Computed values

BaMg4Au4 intermetallic in P42/nmc, no. 137 | r2SCAN | real part of the relative permittivity at 633 nm: -15 | imaginary part of the dielectric constant at a wavelength of 633 nm: 14
ordered YMg0.5Zn3.5 in P-4m2, no. 115 | r2SCAN | CIE 1976 lightness: 78 | CIELAB red-green coordinate a*: 3 | b*: 5 | C* (CIELAB color): 6
KZrF5·H2O in P21/c, no. 14 | r2SCAN | K 3p orbital occupancy per atom: 6.0 | occupied K 3p band center relative to the valence band maximum: -9.15 eV | Zr 4d orbital occupancy per atom: 1.5 | occupied Zr 4d band center relative to the valence band maximum: -2.84 eV | O 2p orbital occupancy per atom: 5.0 | occupied O 2p band center relative to the valence band maximum: -2.74 eV
BiRuO4 (bismuth ruthenium oxide) in C2/c, no. 15 | r2SCAN | average QTAIM charge of Bi: 2.00 e | average QTAIM charge of Ru: 2.16 e | average QTAIM charge of O: -1.04 e
Zr2Nb4Al3C3 in C2/c | r2SCAN | formation energy from the elements: -0.69 eV per atom
C26H26Br2N4O2 in P-1, no. 2 | r²SCAN+rVV10 | main component Vzz of the EFG tensor at O: -15.3 ×10²¹ V/m² | η of the EFG at O: 0.10 | O quadrupolar coupling magnitude: 9.48 MHz | position of the highest-frequency peak in the oxygen NQR spectrum: 2.84 MHz | main component Vzz of the EFG tensor at Br: 72.2 ×10²¹ V/m² | η of the EFG at Br: 0.19
Rb2NaInCl6 (rubidium sodium indium chloride) in Fm-3m, no. 225 | r²SCAN+rVV10 | energy separation between the two highest valence bands: 0.00 eV
LiMoSb2O8 in Cmmm, no. 65 | r²SCAN+U | electron density-of-states effective mass: 0.82 mₑ | conduction band effective density of states Nc at room temperature: 1.9e+19 cm^-3 | spacing of the two lowest conduction bands in the spin channel of the CBM: 0.48 eV | mh*: 5.1 mₑ | DOS effective mass m*_DOS (holes): 7.1 mₑ | effective valence band density of states (300 K): 4.7e+20 cm^-3
PbSnBrCl3 in Cmcm, no. 63 | r²SCAN+rVV10 shifted to the HSE06 gap | RI (long-wavelength limit): 2.07 | optical permittivity ε_opt: 4.27 | optical constant n at 589 nm: 2.19 | birefringence Δn at long wavelengths: 0.109 | birefringence at 589 nm: 0.210 | constringence: 9.8
Ir3Sn4 intermetallic in R-3m, no. 166 | r2SCAN | absorption cross section per unit volume of a small sphere in water from 400 to 700 nm: 16 μm²/μm³ | absorption cross section per unit volume of a small sphere in water from 700 to 1350 nm: 6.1 μm²/μm³
CaLa4Zn5 intermetallic in P4/mmm, no. 123 | r2SCAN | TCW: 11 K
Hf2CuSb3 in P-4m2 | r2SCAN | reflectivity (450 nm): 41 % | reflectivity (550 nm): 42 % | reflectivity (633 nm): 54 % | reflectivity (650 nm): 55 %
HfFeRuSn intermetallic in F-43m, no. 216 | r2SCAN | average QTAIM charge of Hf: 1.52 e | average QTAIM charge of Fe: -0.41 e | average QTAIM charge of Ru: -1.25 e | average QTAIM charge of Sn: 0.14 e
MnRh3In2 intermetallic in P-3m1, no. 164 | r2SCAN | main component Vzz of the EFG tensor at Mn: 0.11 ×10²¹ V/m² | η of the EFG at Mn: 0.00 | Mn quadrupolar coupling magnitude: 0.860 MHz | position of the highest-frequency peak in the manganese NQR spectrum: 0.258 MHz | main component Vzz of the EFG tensor at In: 0.79 ×10²¹ V/m² | η of the EFG at In: 0.00
Sc2AuN in Cmcm | r2SCAN | N(EF) with SOC: 0.54 per eV per atom
Fe5RuAl6 intermetallic in P2/m, no. 10 | r2SCAN | Fe 3d partial density of states at the Fermi level per eV per Fe atom: 0.58 | Ru 4d partial density of states at the Fermi level per eV per Ru atom: 0.34 | Al 3p partial density of states at the Fermi level per eV per Al atom: 0.10
Rb2PbCl2F4 in I4/mmm, no. 139 | r²SCAN+rVV10 | main component Vzz of the EFG tensor at Cl: 17.5 ×10²¹ V/m² | η of the EFG at Cl: 0.00 | Cl quadrupolar coupling magnitude: 34.5 MHz | position of the highest-frequency peak in the chlorine NQR spectrum: 17.3 MHz | main component Vzz of the EFG tensor at F: 12.7 ×10²¹ V/m² | η of the EFG at F: 0.03
Bi3AsSe3 in P21/m, no. 11 | r²SCAN+rVV10 | elastic stiffness constant C11: 42.2 GPa | elastic stiffness constant C12: 27.6 GPa | elastic stiffness constant C13: 4.2 GPa | elastic stiffness constant C22: 89.6 GPa | elastic stiffness constant C23: 7.4 GPa | elastic stiffness constant C33: 76.3 GPa
Ba2CuGa intermetallic in P21/m, no. 11 | r2SCAN | bare plasma frequency ωpl: 1.86 eV | √⟨v_F²⟩: 2.76 ×10⁵ m/s | figure of merit ρ0λ: 42.9 ×10⁻¹⁶ Ω m² | minimum unscreened plasma frequency: 1.34 eV | maximum Drude plasma frequency: 2.26 eV | ρ0λ along the best axis: 30.4 ×10⁻¹⁶ Ω m²
Zr2PtAl3 intermetallic in R-3m, no. 166 | r2SCAN | B0: 146 GPa
TeSe2 in P2, no. 3 | r²SCAN+rVV10 | elastic stiffness constant C46: 7.4 GPa
La5YN5 (lanthanum yttrium nitride) in C2/m, no. 12 | r2SCAN | absorption cross section per unit volume of a small sphere in water from 400 to 700 nm: 12 μm²/μm³ | absorption cross section per unit volume of a small sphere in water from 700 to 1350 nm: 21 μm²/μm³
Ti10FeSb5 (titanium iron antimonide) in I422, no. 97 | r2SCAN | Ti 3d orbital occupancy per atom: 3.0 | Ti 3d-band center vs. EF (occupied states): -1.43 eV | Fe 3d orbital occupancy per atom: 6.7 | Fe 3d-band center vs. EF (occupied states): -2.47 eV | Sb 5s orbital occupancy per atom: 1.5 | Sb 5s-band center vs. EF (occupied states): -10.49 eV
CaAg6F12 in P1 | r2SCAN | B0: 46 GPa